| crystal | symmetry | system | functional | remark | result |
|---|---|---|---|---|---|
| Mg₂BN₂Br | - | (010) film, about 10 Å thick | PBEsol | - | CBM depth below vacuum 2.93 eV |
| InSiTe₃ | P3̄1m, No. 162 | - | HSE12s | - | calculated direct gap Eg,dir 1.304 eV |
| V4O3F5 | Imm2 | Ti substituting for V (next to 3 F and 3 O), 1 in 12 | HISS | doubtful: the cells may be in different spin or electronic states, so their differences needn't come from the stated change | calculated largest eigenvalue gap in the neighborhood of the Fermi level 1.577 eV; calculated E_LUMO − E_HOMO 1.577 eV; maximum local spin moment 2.403 μ_B |
| Co₃PdNi₆ | P2₁/m, No. 11 | - | r²SCAN | - | mean density of states in a window of roughly ±0.4 eV centred on EF 0.984 states/eV per atom; degree of spin polarisation around EF -68.94 %; VRH shear modulus G 88.08 GPa; Hill-averaged Young's modulus 232.6 GPa; maximum local spin moment 2.025 μ_B; Poisson's ratio νH in the Hill approximation 0.320 |
| ScHfPt₆ | P4/mmm, No. 123 | neutral vacant Pt site (Va_Pt) (next to 4 Hf and 8 Pt), 32-atom cell, from the pure elements | PBEsol | doubtful | formation energy E_f 2.31 eV |
| Hg2ZnS3 | Cmc21 | - | r2SCAN+D3(BJ) | - | average volume per atom 23.2 A^3/atom |
| Bi₃AsSe₃ | P2₁/m, No. 11 | - | LDA | - | orientationally averaged effective hole mass (harmonic average) 0.294 m₀ |
| CaMg₈Pd₄ | C2/m, No. 12 | Ag on the Pd site (Ag_Pd), 1 in 8 | v2-sregTM | - | mean density of states in a window of roughly ±0.4 eV centred on EF 0.437 states/eV per atom |